Calculated properties

According to PBEsol+D3, Cd2MgS2Te (P3m1) has a V/N of 27 Å^3/atom.
At the HSE06 level, Mo₂CoP (Amm2, #38) shows a calculated electronic band gap of 0.0 eV.
According to r²SCAN, cubic zinc(II) selenide has a lattice parameter along the a axis of 5.665 Å, a theoretical density of 5.273 g/cm3, a mean NN distance of 2.453 Å, a minimum first-shell distance around Zn of 2.453 Å and a maximum first-shell bond length around zinc of 2.453 Å. Measurements on ZnSe (F-43m) find a = 5.668 Å (300 K) and a density of 5.27 g/cm³ (300 K).
According to PET-MAD-S 1.6 (machine-learned potential), PNO (I2₁2₁2₁, #24) (-1% biaxial strain in the (010) plane) has a V/N of 12 Å^3/atom.
At the BLYP level, Rb₂K₂HgP₂ (R3̄m, #166) shows a V/N of 41 Å^3/atom.
At the PBEsol level, Sn₃Cu₂In (P6̄m2, #187) shows a V/N of 21 Å^3/atom.
At the PBEsol level, TiNi₂Cu (I4̄m2, #119) (remark: without LO-TO splitting) shows an ω_max(Γ) of 280 1/cm.
According to rVV10, TaMo₃S₄Se₂Te₂ (P3m1, #156) has a bulk elastic modulus of 51 GPa.